DFT results

| crystal | case | theory | principal ¹⁷O hyperfine value (smallest in size) [MHz] | principal ¹⁷O hyperfine value (middle in size) [MHz] | principal ¹⁷O hyperfine value (largest in size) [MHz] | core-polarization part of the isotropic ¹⁷O hyperfine coupling [MHz] |
|---|---|---|---|---|---|---|
| magnesium oxide (MgO) | defect pair of B replacing Mg and Sc replacing Mg, charge -1, spin 1/2, about Cs symmetry, nucleus: O with 5 Mg at 1.96 to 2.06 Å, 2.73 Å from the atom with the most spin, mean of 2 alike | HSE | -34.1 | -34.1 | -47.8 | 2.99 |